The neutral Ta vacancy in TaCuGaAl in Pmmm, No. 47 (32-atom host supercell, chemical potentials taken from the elemental phases) was studied in r2SCAN, where its formation energy equals 1.0 eV.
Within SevenNet-l3i5 (machine-learned potential), the neutral Mn vacancy in TiMnTe$_4$ in P-3m1, No. 164 (24-atom host supercell, chemical potentials taken from the elemental phases) (remark: doubtful: it includes the strain energy of another functional's geometry) is found to have a formation energy of 1.4 eV.
Neutral Ta on the Li site in LiTaIrAl in F-43m, No. 216 (32-atom host supercell, chemical potentials taken from the elemental phases) was studied in LDA (remark: doubtful: it includes the strain energy of another functional's geometry), where its formation energy equals 2.1 eV.
Within PET-MAD-S 1.6 (machine-learned potential), a neutral Zn vacancy (site 2 of 2) in NbPt12Zn3 in P4/mmm (32-atom cell, from the pure elements) is found to have a formation energy of 2.2 eV.
The neutral Pd vacancy in CaPd$_2$Sn in P6$_3$/mmc, No. 194 (32-atom host supercell, chemical potentials taken from the elemental phases) was studied in r2SCAN, where its formation energy equals 1.1 eV.
A neutral Nb vacancy in Ta6Nb in R-3 (35-atom cell, Ta-rich) was studied in r2SCAN, where its formation energy equals 3.2 eV.
Within r2SCAN+D3(BJ), a neutral Ti-on-Zr antisite (site 2 of 2) in a sheet of Zr2TiPdTe8 (36-atom cell, from the pure elements) is found to have a formation energy of 0.7 eV.
A neutral Si vacancy (site 2 of 2) in SnSi3C2Ge2 in C2 (32-atom cell, from the pure elements) was studied in HSE06 (remark: doubtful: it includes the strain energy of another functional's geometry), where its formation energy equals 3.6 eV.
A neutral Rh vacancy (site 1 of 2) in Rh2Pt in Pnma (24-atom cell, Rh-rich) was studied in BEEF-vdW (remark: doubtful: it includes the strain energy of another functional's geometry), where its formation energy equals 1.0 eV.
The neutral P vacancy in Ga$_4$PAs$_2$Sb in Amm2, No. 38 (32-atom host supercell, chemical potentials taken from the elemental phases) was studied in r2SCAN, where its formation energy equals 3.8 eV.
The neutral Au vacancy in LiAuP$_2$ in Cc, No. 9 (32-atom host supercell, chemical potentials taken from the elemental phases) was studied in PET-MAD-S 1.6 (machine-learned potential), where its formation energy equals 1.3 eV.
A neutral Kr interstitial in La3PtSi3 in P-1 (28-atom cell, from the pure elements) was studied in PBEsol, where its formation energy equals 4.8 eV.
The neutral Zr vacancy (next to 3 S and 3 Se) in Zr$_2$Sn$_3$S$_5$Se$_5$ in P3m1, No. 156 (45-atom host supercell, chemical potentials taken from the elemental phases) was studied in r2SCAN+D3(BJ), where its formation energy equals 7.3 eV.
A neutral Na interstitial in NaRuBi$_2$O$_6$ in R3, No. 146 (30-atom host supercell, chemical potentials taken from the elemental phases) was studied in rev-vdW-DF2 (remark: doubtful: it includes the strain energy of another functional's geometry), where its formation energy equals 0.1 eV.
Within SevenNet-0+D3(BJ) (machine-learned potential), a neutral Sr interstitial in SrGa$_4$O$_7$ in Pmn2$_1$, No. 31 (48-atom host supercell, chemical potentials taken from the elemental phases) is found to have a formation energy of -0.3 eV.
Within r2SCAN, the neutral Cu vacancy (next to 8 Al and 2 Ru) in RuIrCu$_2$Al$_8$ in C222, No. 21 (36-atom host supercell, chemical potentials taken from the elemental phases) is found to have a formation energy of 1.2 eV.
Within vdW-DF2, neutral Zr on the Ge site (9-fold site) in ZrRh$_6$Ge$_4$ in P-6m2, No. 187 (33-atom host supercell, chemical potentials taken from the elemental phases) (remark: doubtful: it includes the strain energy of another functional's geometry) is found to have a formation energy of 0.9 eV.
Within TM, a neutral Pd-on-Ni antisite (11-fold site) in Zr3PdNi3As4 in Pm (33-atom cell, from the pure elements) (remark: doubtful: it includes the strain energy of another functional's geometry) is found to have a formation energy of -0.1 eV.
Within PBEsol, the neutral In vacancy (site 5 of 5) in In$_5$GaP$_2$As$_4$ in P3m1, No. 156 (48-atom host supercell, chemical potentials taken from the elemental phases) (remark: doubtful) is found to have a formation energy of 2.9 eV.
A neutral Cd vacancy (site 3 of 7) in Cd7S4Se3 in R3m (42-atom cell, from the pure elements) was studied in PBEsol, where its formation energy equals 3.9 eV.
A neutral interstitial N atom in Nb$_2$MoRu in Fm-3m, No. 225 (32-atom host supercell, chemical potentials taken from the elemental phases) was studied in PBEsol, where its formation energy equals -0.5 eV.
The neutral S vacancy (site 4 of 5) in Pb$_4$Cd$_3$S$_5$Te$_2$ in P1, No. 1 (28-atom host supercell, chemical potentials taken from the elemental phases) was studied in MACE-MPA-0 (machine-learned potential), where its formation energy equals 1.8 eV.
A neutral interstitial H atom in SnPtSSe$_3$ in P3m1, No. 156 (24-atom host supercell, chemical potentials taken from the elemental phases) was studied in optB88-vdW (remark: doubtful: it includes the strain energy of another functional's geometry), where its formation energy equals 0.6 eV.
A neutral Ge vacancy in Ca3Ga2Ge2 in Immm (35-atom cell, from the pure elements) was studied in HSE06 (remark: doubtful: it includes the strain energy of another functional's geometry), where its formation energy equals 2.4 eV.
Within r2SCAN, the neutral Co vacancy (next to 12 Co) in NbCo$_7$ in Fm-3m, No. 225 (niobium-rich, 32 atoms/cell) is found to have a formation energy of 1.9 eV.
Within PET-OMat-S (machine-learned potential), neutral Al on the Mo site in Mo$_2$Al in P-3m1, No. 164 (aluminum-rich, 27 atoms/cell) is found to have a formation energy of -0.2 eV.
Within HSE06, neutral Sb on the In site in BaIn$_2$Sb in P4mm, No. 99 (32-atom host supercell, chemical potentials taken from the elemental phases) (remark: doubtful: it includes the strain energy of another functional's geometry) is found to have a formation energy of 0.7 eV.
Within LDA, a neutral interstitial O atom in Ta$_3$WC$_3$ in R3m, No. 160 (28-atom host supercell, chemical potentials taken from the elemental phases) (remark: doubtful: it includes the strain energy of another functional's geometry) is found to have a formation energy of -4.0 eV.
Within PBEsol, the neutral Li vacancy in LiPd$_2$ in Fd-3m, No. 227 (lithium-rich, 24 atoms/cell) (remark: doubtful) is found to have a formation energy of 2.6 eV.
The neutral Se vacancy in SnZnSeTe in Cm, No. 8 (36-atom host supercell, chemical potentials taken from the elemental phases) was studied in r2SCAN+rVV10, where its formation energy equals 2.1 eV.
A neutral Sr interstitial in Ba5Sr2Au2 in P-3m1 (36-atom cell, from the pure elements) was studied in MACE-MPA-0 (machine-learned potential) (remark: doubtful: the cell, or its vacuum, may be too small for this result), where its formation energy equals 1.1 eV.
The neutral S vacancy (site 1 of 5) in ordered HfS$_{1.25}$Te$_{0.75}$ in Pm, No. 6 (24-atom host supercell, chemical potentials taken from the elemental phases) was studied in r2SCAN+rVV10 (remark: doubtful: it includes the strain energy of another functional's geometry), where its formation energy equals 4.6 eV.